ωB97X-D3(BJ) gives gaseous SbH2(SH)⁺ (doublet, cation of: dihydrido(sulfanyl)antimony) a ZPE of 0.630 eV, a lowest vibrational frequency in the harmonic approximation of 303 cm⁻¹ and a highest vibrational frequency in the harmonic approximation of 2718 cm⁻¹.